1. wurtzite-type Al0.75Sc0.25N with calcium substituted on 8.33% and zirconium on 8.33% of the cation sites, cell and ions relaxed to zero stress, one Al28Sc12Zr4Ca4N48 SQS cell, single ferroelectric domain: DFT-LDA (remark: the same calculation in r2SCAN+rVV10 missed its lab check) piezoelectric coefficient d33 46.7 pm/V, piezoelectric coefficient d31 -17.0 pm/V, piezoelectric coefficient d15 -3.0 pm/V, clamped-film piezoelectric coefficient d33,f along c 18.51 pm/V
2. Hf0.5Zr0.5O2 in the polar orthorhombic Pca2_1 structure with La replacing 12.5% and Ge replacing 6.25% of the cations, charge-balanced by vacancies on 3.12% of the O sites, fully relaxed, one Hf13Zr13La4Ge2O62 special quasirandom structure (SQS), single-domain, x_1 along the long axis and x_3 along P, with P referenced to fluorite: r²SCAN (remark: not checked against measurements) piezoelectric coefficient d33 -1.1 pm/V, piezoelectric coefficient d31 -1.1 pm/V, piezoelectric coefficient d32 -0.6 pm/V, piezoelectric coefficient d15 8.0 pm/V, piezoelectric coefficient d24 25.0 pm/V, clamped-film piezoelectric coefficient d33,f along c -1.69 pm/V
3. polar orthorhombic (Pca21) Hf0.75Zr0.25O2 with Sc on 6.25% of the cation sites and compensating vacancies on 1.56% of the O sites, stress-free, one quasi-random Hf23Zr7Sc2O63 cell, single domain, axis 1 the long one and 3 along the polarization as counted from fluorite: HSE (remark: not checked against measurements) piezoelectric coefficient d33 -1.4 pm/V, piezoelectric coefficient d31 -3.4 pm/V, piezoelectric coefficient d32 -1.7 pm/V, piezoelectric coefficient d15 -3.2 pm/V, piezoelectric coefficient d24 6.1 pm/V, clamped-film piezoelectric coefficient d33,f along c -2.82 pm/V
4. wurtzite Ga0.75Sc0.25N with Gd on 16.7% of the cation sites, stress-free, one quasi-random Ga28Sc12Gd8N48 cell, single domain: GGA-PBEsol (remark: the same calculation in r2SCAN+rVV10 missed its lab check) piezoelectric coefficient d33 23.1 pm/V, piezoelectric coefficient d31 -9.1 pm/V, piezoelectric coefficient d15 -4.4 pm/V, clamped-film piezoelectric coefficient d33,f along c 11.65 pm/V
5. Hf0.5Zr0.5O2 in the polar orthorhombic Pca2_1 structure with Y replacing 12.5% and Ti replacing 6.25% of the cations, charge-balanced by vacancies on 3.12% of the O sites, fully relaxed, one Hf13Zr13Y4Ti2O62 special quasirandom structure (SQS), single-domain, x_1 along the long axis and x_3 along P, with P referenced to fluorite: DFT-LDA (remark: not checked against measurements; the polar phase is strongly distorted) piezoelectric coefficient d33 -1.5 pm/V, piezoelectric coefficient d31 0.2 pm/V, piezoelectric coefficient d32 -1.2 pm/V, piezoelectric coefficient d15 0.0 pm/V, piezoelectric coefficient d24 11.4 pm/V, clamped-film piezoelectric coefficient d33,f along c -1.91 pm/V
6. Sc- and F-doped o-ZrO2 (Pca2₁), Sc on 6.25% of cation sites and F on 3.12% of anion sites, fully relaxed, one Zr30Sc2O62F2 special quasirandom structure (SQS), single-domain, x_1 along the long axis and x_3 along P, with P referenced to fluorite: GGA-PBEsol (remark: not checked against measurements) piezoelectric coefficient d33 -2.2 pm/V, piezoelectric coefficient d31 -2.5 pm/V, piezoelectric coefficient d32 -3.0 pm/V, piezoelectric coefficient d15 -3.4 pm/V, piezoelectric coefficient d24 8.7 pm/V, clamped-film piezoelectric coefficient d33,f along c -3.93 pm/V
7. silicon-doped wurtzite AlN (18.8% of the cation sites) with 6.25% compensating cation vacancies, cell and ions relaxed to zero stress, one Al36Si9N48 SQS cell, single ferroelectric domain: GGA-PBEsol (remark: the same calculation in r2SCAN+rVV10 missed its lab check) piezoelectric coefficient d33 6.6 pm/V, piezoelectric coefficient d31 -2.7 pm/V, piezoelectric coefficient d15 -3.1 pm/V, clamped-film piezoelectric coefficient d33,f along c 4.99 pm/V
8. wurtzite GaN with Mg on 8.33% of the cation sites and Ta on 4.17% of the cation sites, stress-free, one quasi-random Ga42Mg4Ta2N48 cell, single domain: DFT-LDA (remark: the same calculation in r2SCAN+rVV10 missed its lab check) piezoelectric coefficient d33 3.8 pm/V, piezoelectric coefficient d31 -1.8 pm/V, piezoelectric coefficient d15 -3.5 pm/V, clamped-film piezoelectric coefficient d33,f along c 2.71 pm/V
9. polar orthorhombic (Pca21) ZrO2 with Ba on 6.25% of the cation sites and compensating vacancies on 3.12% of the O sites, stress-free, one quasi-random Zr30Ba2O62 cell, single domain, axis 1 the long one and 3 along the polarization as counted from fluorite: GGA-PBEsol (remark: not checked against measurements) piezoelectric coefficient d33 -3.2 pm/V, piezoelectric coefficient d31 -1.5 pm/V, piezoelectric coefficient d32 -6.0 pm/V, piezoelectric coefficient d15 -5.3 pm/V, piezoelectric coefficient d24 6.9 pm/V, clamped-film piezoelectric coefficient d33,f along c -5.54 pm/V
10. wurtzite-type Al0.75Sc0.25N with magnesium substituted on 4.17% and silicon on 4.17% of the cation sites, cell and ions relaxed to zero stress, one Al32Sc12Si2Mg2N48 SQS cell, single ferroelectric domain: r²SCAN (remark: the same calculation in r2SCAN+rVV10 missed its lab check) piezoelectric coefficient d33 14.2 pm/V, piezoelectric coefficient d31 -5.2 pm/V, piezoelectric coefficient d15 -2.6 pm/V, clamped-film piezoelectric coefficient d33,f along c 8.86 pm/V
11. wurtzite AlN with B on 16.7% of the cation sites and Gd on 16.7% of the cation sites, stress-free, one quasi-random Al32B8Gd8N48 cell, single domain: DFT-LDA (remark: the same calculation in r2SCAN+rVV10 missed its lab check) piezoelectric coefficient d33 10.4 pm/V, piezoelectric coefficient d31 -4.8 pm/V, piezoelectric coefficient d15 -4.6 pm/V, clamped-film piezoelectric coefficient d33,f along c 6.54 pm/V
12. wurtzite-type AlN with beryllium substituted on 25% and tin on 25% of the cation sites, cell and ions relaxed to zero stress, one Al24Be12Sn12N48 SQS cell, single ferroelectric domain: r²SCAN (remark: the same calculation in r2SCAN+rVV10 missed its lab check) piezoelectric coefficient d33 6.7 pm/V, piezoelectric coefficient d31 -2.8 pm/V, piezoelectric coefficient d15 -1.9 pm/V, clamped-film piezoelectric coefficient d33,f along c 4.90 pm/V